First-principles data

Cd2Hg2Se2STe (Pm); HSE06 hybrid DFT; theoretical band gap E_g: 0.2 eV